Calculated properties

We ran PBEsol-1/2 on ordered Sc0.5Ga0.5N (space group No. 33) and found that its difference between the minimum direct gap and the fundamental gap in PBEsol-1/2 is 0.03 eV.